Simulation summary

According to HSE06 hybrid DFT, Pd replacing Sn (PdSn) in tetragonal zinc orthostannate (space group P4122) has a distance from the Pd atom to its nearest neighbour, O (charge -1) of 2.01 Å and a displacement of the Pd atom from the lattice site (charge -1) of 0.03 Å.
At the DD-PBE0 on HSE06 geometries level, the Y–O complex (YAl–ON) in w-aluminum nitride (charge 0, spin 1/2, about C1 symmetry, nucleus: Al with 4 N at 1.86 to 1.90 Å, 3.09 Å from the atom with the most spin) (remark: this charge is never the stable one; the sign means little, as η is near 1) shows a quadrupole coupling eQVzz/h of ²⁷Al of 2.21 MHz.
According to PBEsol ΔSCF on r²SCAN+rVV10 geometries, a surface Ti atom (bonded to 5 N, and to N of the adsorbate; 0.1 Å below the adsorbate-free surface's top heavy atom) beside the adsorbed product of the step SiH2(NHtBu)2 → SiH2(NHtBu)* + NHtBu* on pristine TiN(100) (coverage 0.86 per nm²) (remark: its lab check passed, but had no case like this; the program warned about the relaxation's electronic state; the product may have lower forms) has a core-level Ti 2p3/2 binding-energy shift (relative to the substrate's own line) of -0.02 eV.
According to PBEsol on r²SCAN geometries, B_i in amorphous Ta4N (relaxed from the largest voids, mean over sites) (remark: not checked against measurements; a learned potential made the glass) has a solution energy (against bulk B) of -1.29 eV.
At the PBEsol ΔSCF on r²SCAN+rVV10 geometries level, an O atom (in C4H10AlO; bonded to C and Al, and to Zn of the surface) of the adsorbed product of the step AlMe2(OiPr) → AlMe(OiPr)* + Me* on ZnO(10-10) (wurtzite, clean surface) (coverage 0.75 per nm²) (remark: not checked against measurements; the product may have lower forms) shows a core-level O 1s binding-energy shift (relative to O bonded to C and Al in gaseous AlMe2(OiPr)) of 0.03 eV.
At the transition-state theory on PBEsol with r²SCAN+rVV10's prefactor level, an individual Mn atom on the (111) surface of Pt (remark: the same calculation in r2SCAN+rVV10 missed its lab check on barriers; only a scale, as the barrier is under 3 kT) shows a rate per path of hopping in the easiest direction (400 °C) of 1.7e+11 s⁻¹.
At the r²SCAN on r²SCAN+rVV10 geometries level, a surface Ag atom (bonded to 9 Ag, and to Cl of the adsorbate; level with the adsorbate-free surface's top heavy atom; one of 3 alike) beside the adsorbed product of the step MoO2Cl2 → MoO2Cl* + Cl* on bare Ag(111) (coverage 0.87 per nm²) (remark: the product may have lower forms) shows a Bader charge of Ag (ground state) of 0.13 e, a Bader charge of Ag (with the core hole, counting its charge) of 0.56 e and a range of the initial-state Ag 3d5/2 shifts over the like atoms (highest less lowest) of 0.06 eV.
At the ωB97M-V/SMD//B3LYP-D4 level, Ga–As bond oxidation in Ga(OH)2(H2O)-AsH2 (GaAs cluster model) by aqueous Cl2 (3 further explicit waters, etchant at 1 mol/L, multistep oxidation) (remark: this method missed its lab check; the change with temperature is unreliable; rough, as its top isn't a saddle; the metal has fewer neighbors than in many solids, so may react far more easily than its film; the metal may hold too few waters; ωB97M-V's barriers on metals are below measured ones) shows a Gibbs energy barrier at 80 °C (largest rise from the reactants or any minimum reached first) of 21.5 kJ/mol and a log10 of the Eyring rate per bond in s⁻¹ (80 °C, 1 mol/L of etchant) of 9.7.
According to PBE0-D3(BJ) on r²SCAN+rVV10 geometries, the reaction Zn-O + H2S → Zn-SH + H-O of one molecule with one Zn-O bond in a-InGaZnO4 (at the bond with the lowest transition state found) (remark: barely checked against measurements; a learned potential made the glass; probably about 0.2 eV too low, to judge by coupled cluster on molecules; the search is unsure in glasses with a metal; the molecule may have easier ways to react; the attacked bond doesn't fully break; includes the molecule's move from another atom, where it may react more easily) has an activation barrier (from the molecule's lowest state beside the bond) of 0.19 eV.
According to r²SCAN on r²SCAN+rVV10 geometries, an Al atom (bonded to 3 Cl, and to O of the surface) of intact adsorbed AlCl3 on (OH + H)/Si0.5Ge0.5(100) (Si–OH and Ge–H on each dimer, alternate sides of the row) (coverage 0.82 per nm²) (remark: one random arrangement of the alloy) has a Bader charge of Al (ground state) of 2.41 e, a Bader charge of Al (with the core hole, counting its charge) of 2.65 e and an adsorbate's gain of Bader electrons with the core hole (which overstates the charge transfer) of 0.17.
According to r2SCAN meta-GGA, Pd replacing In (PdIn) in monoclinic ordered In0.125Al0.875N (space group Cm) (an ordered alloy) (remark: the spin is unsure) has a local moment on the Pd atom (charge +2, in its PAW sphere) of 0.38 μB, a local moment on the Pd atom (charge +1, in its PAW sphere) of 0.79 μB, a local moment on the Pd atom (charge 0, in its PAW sphere) of 1.31 μB, a local moment on the Pd atom (charge -1, in its PAW sphere) of 1.03 μB and a local moment on the Pd atom (charge -2, in its PAW sphere) of 0.57 μB.
At the GGA-PBEsol level, an isolated Zr atom adsorbed at the B-type ledge of Ir(111) (triangular microfacet geometry) (remark: the same calculation in r2SCAN+rVV10 missed its lab check on barriers) shows a hopping barrier on the upper terrace of 0.359 eV, a hopping barrier along the step's foot of 0.548 eV, a barrier for descending the step by a hop, from its upper edge of 0.800 eV, a Ehrlich-Schwoebel barrier by a hop (descent saddle less terrace saddle) of 0.545 eV, a barrier for descending the step by exchange, from its upper edge of 0.788 eV and a Ehrlich-Schwoebel barrier by exchange (descent saddle less terrace saddle) of 0.533 eV.
According to r2SCAN meta-GGA, an O atom (bonded to 4 Zn; 3.58 Å from the defect) at an O vacancy (charge +2; the missing O was bonded to 1 In and 2 Zn; nearest metals Zn at 1.9 Å, Zn at 2.2 Å, Zn at 2.6 Å, In at 3.0 Å and In at 3.4 Å) in amorphous In-Ga-Zn oxide (In:Ga:Zn = 1:1:4) (remark: not checked against measurements; a learned potential made the glass; without the cell's charged background, about 0.2 eV higher per unit of positive charge; with the core hole its sign may differ) has an initial-state O 1s binding-energy shift (relative to its element's mean in the defect-free film) of 0.79 eV and an initial-state O 1s binding-energy shift (relative to the same atom without the defect) of 0.15 eV.
At the r2SCAN meta-GGA level, an O atom (bonded to 1 Ga and 3 Zn; 2.69 Å from the defect) at interstitial H (charge -1; as H on metal; nearest metals Zn at 1.7 Å, Zn at 1.7 Å, Ga at 3.1 Å, Ga at 3.2 Å and Ga at 3.4 Å) in amorphous Ga-Zn oxide (Ga:Zn = 1:1) (remark: not checked against measurements; a learned potential made the glass; usually not the lowest form at this charge; without the cell's charged background, about 0.2 eV higher per unit of positive charge; with the core hole its sign may differ) shows an initial-state O 1s binding-energy shift (relative to its element's mean in the defect-free film) of 0.07 eV and an initial-state O 1s binding-energy shift (relative to the same atom without the defect) of -0.28 eV.
According to GGA-PBEsol, substitutional Os on the Nb site at the 1/2⟨111⟩ edge dislocation in cubic niobium (space group Im-3m) (Burgers vector 1/2⟨111⟩, line along ⟨112⟩, glide plane (110), one defect per 8.0 Å of line) (remark: the same calculation in r2SCAN missed its lab check in other metals; only the best place tried, as it's hardly bound or is repelled) has a binding energy to the dislocation (positive if they attract) of -0.03 eV.
At the HSE06 hybrid DFT level, Sr replacing In (SrIn) in cubic ordered In0.75Al0.25As (space group P-43m) (an ordered alloy) (remark: a lower state may be missing; a charge may not be stable; not checked against measurements) shows a zero phonon line (electron capture at charge 0) of 0.78 eV, a relaxation energy (electron capture at charge 0) of 0.21 eV, a mean phonon energy (electron capture at charge 0) of 19 meV, a classical barrier to nonradiative capture (electron capture at charge 0) of 0.37 eV, an emission peak if radiative (electron capture at charge 0) of 0.56 eV and an emission width at 300 K (electron capture at charge 0) of 0.25 eV.
According to PW6B95-D3(BJ)//ωB97X-D3(BJ), the reaction of WO(OH)Cl3 with H2O to form WO(OH)2Cl2 and HCl in the gas phase (remark: the same calculation in ωB97M-V missed its lab check on transition metals' reaction enthalpies) has a reaction enthalpy at 298 K of -2.9 kJ/mol.
According to LAK on r²SCAN geometries, Zn-doped InSb (F-43m, 9.0×10²⁰ cm⁻³, 6.25% of In sites substituted) (periodic array of neutral dopants, at the undoped r2SCAN+rVV10 lattice, no spin-orbit coupling) (remark: not checked against measurements) has a Fermi level below the valence band edge of 0.297 eV and a Fermi level below the conduction band edge of 0.635 eV.
According to TASK on r²SCAN geometries, BP (F-43m) with S on 1.56% of the P sites (6.7×10²⁰ cm⁻³) (periodic array of neutral dopants, at the undoped r2SCAN lattice, no spin-orbit coupling) (remark: not checked against measurements) has a Fermi level above the conduction band edge (undoped host with as many electrons in rigid bands) of 0.199 eV and a density of states at the Fermi level (undoped host with as many electrons in rigid bands) of 4.9e+21 per eV per cm³.
At the r²SCAN molecular dynamics level, one impact of a neutral 50 eV Ar atom on fluorinated (-111) facet of m-HfO2 carrying 18.3 F per nm² (incident along the normal, aimed at a point 0.1 Å from the highest Hf atom, on a line that passes 0.54 Å from F 1.8 Å above the top and 0.10 Å from Hf at the top, slab at 0 K, depths below the host's highest atom, negative above it) (remark: the total energy wasn't well conserved; one trajectory, not a mean) shows a kinetic energy of the projectile (at 0.8 fs) of 50.01 eV, a kinetic energy of the projectile (at 5 fs) of 49.85 eV, a kinetic energy of the projectile (at 9.2 fs) of 47.97 eV, a kinetic energy of the projectile (at 13.7 fs) of 36.22 eV, a kinetic energy of the projectile (at 16.8 fs) of 23.25 eV and a kinetic energy of the projectile (at 20.1 fs) of 16.27 eV.
At the r²SCAN+rVV10 level, a freestanding (111)-oriented ZrO2 thin film 6 cation layers thick, cut from the ferroelectric orthorhombic Pca2_1 phase (polar axis c, 1×2 cell, with 2 × (OH⁻ added on the positive face and H⁺ added on the negative face), doped with 2 Y for Zr and 1 O vacancy per 92 Å² cell, dopants in the outermost cation layer at the polarization's positive face) (remark: not checked against measurements) shows a mean change on doping in the bond vectors of cation layer 1 (counted from the polarization's positive face) of 0.33 Å, a mean change on doping in the bond vectors of cation layer 2 (counted from the polarization's positive face) of 0.07 Å, a mean change on doping in the bond vectors of cation layer 3 (counted from the polarization's positive face) of 0.02 Å, a mean change on doping in the bond vectors of cation layer 4 (counted from the polarization's positive face) of 0.00 Å, a mean change on doping in the bond vectors of cation layer 5 (counted from the polarization's positive face) of 0.00 Å and a mean change on doping in the bond vectors of cation layer 6 (counted from the polarization's positive face) of 0.00 Å.
According to G0W0@ωB97X-D3(BJ)//ωB97X-D3(BJ), gaseous SnCl3(hfac) (name: trichloro(hexafluoroacetylacetonato)tin) (remark: not checked against measurements) has a binding energy of occupied level 20 (counted from the highest, with levels of like energy grouped) of 18.5 eV, a binding energy of occupied level 21 (counted from the highest, with levels of like energy grouped) of 19.5 eV, a binding energy of occupied level 22 (counted from the highest, with levels of like energy grouped) of 20.3 eV, a binding energy of occupied level 23 (counted from the highest, with levels of like energy grouped) of 21.0 eV, a binding energy of occupied level 24 (counted from the highest, with levels of like energy grouped) of 21.1 eV and a binding energy of occupied level 25 (counted from the highest, with levels of like energy grouped) of 22.0 eV.
At the ωB97M-V//r²SCAN+rVV10 level, the reaction O-H* + Co(acac)3 → O-Co(acac)2* + Hacac (first ligand exchange) on hydroxylated (101) surface of α-cristobalite SiO2, 4.9 OH nm⁻², all single silanols (1.63 nm² cell) (remark: r2SCAN+rVV10 missed its lab check on barriers; a structure isn't fully relaxed; its electronic state is in doubt; the saddle may be that of another motion) shows an activation barrier (from the adsorbed state) of 1.49 eV, a transition-state energy (relative to the separated reactants) of 0.01 eV and a reverse barrier (from the adsorbed products) of 1.29 eV.
At the DFT-LDA level, perovskite-type SrTiO3 in which barium replaces 4 of the strontium atoms in 8 formula units (one quasi-random cell, (110) film clamped to the lattice of SrRuO3, space group Ama2, pseudocubic axes a ≤ b, single domain at 0 K and fixed strain) (remark: the same calculation in r2SCAN+rVV10 missed its lab check; functionals give different space groups; for one orientation of the dopants; seems to include a switch that may be irreversible; the cell is polar, so this may be a frozen ferroelectric's response; r2SCAN+rVV10 missed a lab check of how strain shifts anatase's soft mode; omits the quantum motion that keeps real SrTiO3 non-polar) shows a polarization induced by 1 MV/cm (normal to the film, in the softer sense) of 45.32 μC/cm² and an energy density stored at 1 MV/cm (normal to the film, in the softer sense) of 3.89 J/cm³.